Calculated properties

According to DD-r2SCAN, the (Fe_i + Ga_Si) complex in Si (in its lowest form at each charge) has a lowest principal value of the elastic dipole tensor for q = +1, E_F = E_VBM (positive = expansive) of 4.0 eV, an intermediate principal value of the elastic dipole tensor (positive = expansive) for charge state +1, Fermi level at the VBM of 5.3 eV and a largest principal value of the elastic dipole tensor in charge state +1 with the Fermi level at the VBM (positive for lattice expansion) of 6.3 eV.
According to HSE06, the (Lu_Hf + C_O) complex in monoclinic HfO2 [P21/c, no. 14] (in its lowest form at each charge) (remark: the supercell may bias an open shell's anisotropy; not checked against measurements) has a lowest principal value of the elastic dipole tensor for q = +2, E_F = E_VBM (positive = expansive) of -1.9 eV, an intermediate principal value of the elastic dipole tensor (positive = expansive) for charge state +2, Fermi level at the VBM of 8.4 eV and a largest principal value of the elastic dipole tensor in charge state +2 with the Fermi level at the VBM (positive for lattice expansion) of 10.6 eV.